We ran r²SCAN with a full core hole on an O atom (neighbours Ga at 1.85 Å (which has 4 O), Zn at 1.89 Å (3 O), Zn at 1.98 Å (4 O); 3.93 Å from the defect) at an O vacancy (charge +2; the missing O was bonded to 2 Ga and 1 Zn; nearest metals Zn at 1.8 Å, Ga at 2.2 Å, Ga at 2.3 Å, Zn at 2.9 Å and Zn at 3.4 Å) in amorphous InGaZnO4 (1 eV broadening, energy scale calibrated to ZnO's measured peak) (remark: not checked against measurements; a learned potential made the glass) and found that its O K-edge XAS peak cross-section (1st of 3 peaks) is 0.74 Mb, its maximum cross-section σ_max of O K-edge absorption peak 2 of 3 is 1.14 Mb and its O K-edge XAS peak height (absolute cross section, 3rd of 3 peaks) is 0.46 Mb.
We ran r²SCAN with a full core hole on an O atom (neighbours Zn at 2.06 Å (which has 5 O), In at 2.09 Å (5 O), In at 2.12 Å (6 O), In at 2.46 Å (5 O)) in amorphous indium gallium zinc oxide with an atomic ratio of In:Ga:Zn = 5:1:3 (quenched, defect-free, sample ID 3, 1 eV broadening applied, energy calibrant: measured ZnO peak) (remark: not checked against measurements; a learned potential made the glass) and found that its O K-edge XAS peak cross-section (1st of 2 peaks) is 0.92 Mb and its maximum cross-section σ_max of O K-edge absorption peak 2 of 2 is 0.78 Mb.
When an O atom (of a hydroxyl; neighbours In at 2.12 Å (which has 7 O), In at 2.18 Å (6 O); H at 0.992 Å; 0.99 Å from the defect) at interstitial H (charge +1; as a hydroxyl; nearest metals In at 2.4 Å, In at 2.8 Å, Zn at 2.8 Å, In at 2.8 Å and In at 2.9 Å) in amorphous In-Ga-Zn oxide (In:Ga:Zn = 3:1:1) (1 eV broadening, energy scale calibrated to ZnO's measured peak) is calculated with r²SCAN with a full core hole (remark: not checked against measurements; a learned potential made the glass), the O K-edge XAS peak cross-section (1st of 4 peaks) is 0.73 Mb, the maximum cross-section σ_max of O K-edge absorption peak 2 of 4 is 0.77 Mb, the O K-edge XAS peak height (absolute cross section, 3rd of 4 peaks) is 1.03 Mb and the O K-edge XAS peak cross-section (peak 4 of 4) is 0.91 Mb.
We ran r²SCAN with half a core hole on an O atom (neighbours Zn at 1.89 Å (which has 4 O), Zn at 1.96 Å (4 O), In at 2.05 Å (6 O)) in amorphous indium gallium zinc oxide with an atomic ratio of In:Ga:Zn = 1:3:6 (quenched, defect-free, sample ID 4, 1 eV broadening applied, energy calibrant: measured ZnO peak) (remark: not checked against measurements; a learned potential made the glass) and found that its O K-edge XAS peak cross-section (1st of 2 peaks) is 0.85 Mb and its maximum cross-section σ_max of O K-edge absorption peak 2 of 2 is 1.12 Mb.
When an O atom (neighbours Ga at 1.91 Å (which has 4 O), Ga at 1.95 Å (4 O), Zn at 2.01 Å (4 O), In at 2.29 Å (5 O); 2.62 Å from the defect) at an O vacancy (charge 0; the missing O was bonded to 2 In, 1 Ga and 1 Zn; nearest metals In at 1.4 Å, Ga at 1.6 Å, In at 2.5 Å, Zn at 2.6 Å and Ga at 3.7 Å) in amorphous indium gallium zinc oxide with an atomic ratio of In:Ga:Zn = 1:3:2 (convolved with a 1 eV broadening function, energies calibrated on the observed peak of ZnO) is calculated with LAK with a full core hole on r²SCAN geometries (remark: not checked against measurements; a learned potential made the glass), the O K-edge XAS peak cross-section (1st of 3 peaks) is 0.98 Mb, the maximum cross-section σ_max of O K-edge absorption peak 2 of 3 is 1.28 Mb and the O K-edge XAS peak height (absolute cross section, 3rd of 3 peaks) is 0.35 Mb.
When an O atom (neighbours Ga at 1.81 Å (which has 4 O), Zn at 1.95 Å (4 O), In at 2.28 Å (4 O); 3.19 Å from the defect) at an O vacancy (charge 0; the missing O was bonded to 1 In and 2 Ga; nearest metals Ga at 1.4 Å, In at 1.7 Å, Ga at 2.9 Å, Zn at 3.3 Å and Ga at 3.4 Å) in amorphous indium gallium zinc oxide with an atomic ratio of In:Ga:Zn = 1:2:1 (convolved with a 1 eV broadening function, energies calibrated on the observed peak of ZnO) is calculated with r²SCAN with half a core hole (remark: not checked against measurements; a learned potential made the glass), the O K-edge XAS peak cross-section (1st of 2 peaks) is 1.32 Mb and the maximum cross-section σ_max of O K-edge absorption peak 2 of 2 is 0.49 Mb.
When the mean spectrum of 8 random O atoms in amorphous indium gallium zinc oxide with an atomic ratio of In:Ga:Zn = 1:1:2 (quenched, defect-free, sample ID 3, 1 eV broadening applied, energy calibrant: measured ZnO peak) is calculated with r²SCAN with half a core hole (remark: not checked against measurements; a learned potential made the glass), the peak photoabsorption cross section in the single-peaked O K-edge spectrum is 1.18 Mb.
When an O atom (of a hydroxyl; neighbours Zn at 2.02 Å (which has 4 O), In at 2.29 Å (6 O), Zn at 2.32 Å (5 O); H at 0.970 Å; 0.97 Å from the defect) at interstitial H (charge +1; as a hydroxyl; nearest metals Zn at 2.3 Å, Zn at 2.6 Å, Zn at 2.7 Å, In at 2.8 Å and In at 2.8 Å) in amorphous indium gallium zinc oxide with an atomic ratio of In:Ga:Zn = 4:2:3 (convolved with a 1 eV broadening function, energies calibrated on the observed peak of ZnO) is calculated with r²SCAN with a full core hole (remark: not checked against measurements; a learned potential made the glass), the O K-edge XAS peak cross-section (1st of 3 peaks) is 1.37 Mb, the maximum cross-section σ_max of O K-edge absorption peak 2 of 3 is 0.74 Mb and the O K-edge XAS peak height (absolute cross section, 3rd of 3 peaks) is 0.48 Mb.
We ran r²SCAN with a full core hole on an O atom (neighbours Ga at 1.87 Å (which has 4 O), Ga at 1.89 Å (5 O), In at 2.02 Å (5 O)) in amorphous oxide of In and Ga in the atomic ratio 1:1 (quenched, defect-free, sample ID 3, 1 eV broadening applied, energy calibrant: measured ZnO peak) (remark: not checked against measurements; a learned potential made the glass) and found that its O K-edge XAS peak cross-section (1st of 3 peaks) is 0.93 Mb, its maximum cross-section σ_max of O K-edge absorption peak 2 of 3 is 0.96 Mb and its O K-edge XAS peak height (absolute cross section, 3rd of 3 peaks) is 0.77 Mb.
We ran LAK with a full core hole on r²SCAN geometries on an O atom (neighbours Ga at 1.82 Å (which has 4 O), Zn at 1.99 Å (4 O), In at 2.06 Å (5 O)) in amorphous In-Ga-Zn oxide (In:Ga:Zn = 2:1:2) (defect-free, quenched sample 1, 1 eV broadening, energy scale calibrated to ZnO's measured peak) (remark: not checked against measurements; a learned potential made the glass) and found that its O K-edge XAS peak cross-section (1st of 2 peaks) is 1.07 Mb and its maximum cross-section σ_max of O K-edge absorption peak 2 of 2 is 0.94 Mb.
When an O atom (of a hydroxyl; neighbours In at 2.10 Å (which has 4 O), In at 2.13 Å (5 O); H at 0.983 Å; 0.98 Å from the defect) at interstitial H (charge +1; as a hydroxyl; nearest metals In at 2.7 Å, In at 2.8 Å, In at 3.1 Å, In at 3.2 Å and In at 3.2 Å) in In2O3 in the amorphous state (convolved with a 1 eV broadening function, energies calibrated on the observed peak of ZnO) is calculated with r²SCAN with half a core hole (remark: not checked against measurements; a learned potential made the glass; includes a lasting rearrangement of the glass), the O K-edge XAS peak cross-section (1st of 2 peaks) is 0.68 Mb and the maximum cross-section σ_max of O K-edge absorption peak 2 of 2 is 1.40 Mb.
We ran r²SCAN with half a core hole on an O atom (neighbours Zn at 2.03 Å (which has 4 O), Zn at 2.03 Å (4 O), In at 2.13 Å (6 O), In at 2.25 Å (6 O)) in amorphous indium gallium zinc oxide with an atomic ratio of In:Ga:Zn = 2:1:1 (quenched, defect-free, sample ID 4, 1 eV broadening applied, energy calibrant: measured ZnO peak) (remark: not checked against measurements; a learned potential made the glass) and found that its O K-edge XAS peak cross-section (1st of 3 peaks) is 0.87 Mb, its maximum cross-section σ_max of O K-edge absorption peak 2 of 3 is 1.18 Mb and its O K-edge XAS peak height (absolute cross section, 3rd of 3 peaks) is 0.42 Mb.
We ran r²SCAN with half a core hole on an O atom (neighbours Zn at 1.90 Å (which has 4 O), Zn at 1.91 Å (4 O), Zn at 1.98 Å (4 O)) in amorphous indium gallium zinc oxide with an atomic ratio of In:Ga:Zn = 5:1:6 (quenched, defect-free, sample ID 3, 1 eV broadening applied, energy calibrant: measured ZnO peak) (remark: not checked against measurements; a learned potential made the glass) and found that its O K-edge XAS peak cross-section (1st of 3 peaks) is 0.93 Mb, its maximum cross-section σ_max of O K-edge absorption peak 2 of 3 is 1.32 Mb and its O K-edge XAS peak height (absolute cross section, 3rd of 3 peaks) is 0.58 Mb.
We ran r²SCAN with half a core hole on the mean spectrum of 8 random O atoms in amorphous oxide of In and Zn in the atomic ratio 1:1 (quenched, defect-free, sample ID 4, 1 eV broadening applied, energy calibrant: measured ZnO peak) (remark: not checked against measurements; a learned potential made the glass) and found that its O K-edge XAS peak cross-section (1st of 2 peaks) is 0.91 Mb and its maximum cross-section σ_max of O K-edge absorption peak 2 of 2 is 0.95 Mb.
When an O atom (neighbours Zn at 1.87 Å (which has 3 O), Zn at 2.00 Å (5 O), Zn at 2.01 Å (4 O), In at 2.26 Å (6 O); 3.16 Å from the defect) at an O vacancy (charge 0; the missing O was bonded to 1 In and 3 Zn; nearest metals Zn at 1.7 Å, Zn at 1.8 Å, In at 2.0 Å, Zn at 2.4 Å and In at 3.3 Å) in amorphous oxide of In and Zn in the atomic ratio 1:3 (convolved with a 1 eV broadening function, energies calibrated on the observed peak of ZnO) is calculated with r²SCAN with half a core hole (remark: not checked against measurements; a learned potential made the glass), the O K-edge XAS peak cross-section (1st of 3 peaks) is 1.13 Mb, the maximum cross-section σ_max of O K-edge absorption peak 2 of 3 is 0.84 Mb and the O K-edge XAS peak height (absolute cross section, 3rd of 3 peaks) is 0.80 Mb.
When an O atom (neighbours In at 2.11 Å (which has 5 O), In at 2.15 Å (5 O), In at 2.18 Å (6 O), In at 2.35 Å (6 O)) in amorphous indium gallium zinc oxide with an atomic ratio of In:Ga:Zn = 10:1:1 (quenched, defect-free, sample ID 4, 1 eV broadening applied, energy calibrant: measured ZnO peak) is calculated with r²SCAN with a full core hole (remark: not checked against measurements; a learned potential made the glass), the O K-edge XAS peak cross-section (1st of 3 peaks) is 0.89 Mb, the maximum cross-section σ_max of O K-edge absorption peak 2 of 3 is 0.64 Mb and the O K-edge XAS peak height (absolute cross section, 3rd of 3 peaks) is 0.81 Mb.